Computed values

Pb2Zn2Se3Te in Cm | r2SCAN | mean distance from the Pb site to its 4 nearest neighbours 3.062 Å
PbGaAlS₄ in P4/nbm, no. 125 | PBEsol | computed band gap 1.51 eV